Calculated properties

monolayer of MoS2, then modified (added F: 1.4 per nm²), recoil ejection of SF2 from the surface, kick along the outward normal to the group SF2 as a whole, which has 3 S-Mo bonds to the surface and whose S lies 1.35 Å below the highest atom, 1.40 nm² cell at 0 K by DFT (r2SCAN) => mean S-Mo bond length between it and the substrate before the kick 2.44 Å, mean d_S-F within the group before the kick 1.71 Å, sum of Bader charges over the group's atoms prior to recoil -0.69 e, q_Bader of the kicked S (before the kick) 0.54 e, mean partial charge from Bader analysis on the molybdenum attached to it before momentum transfer 1.11 e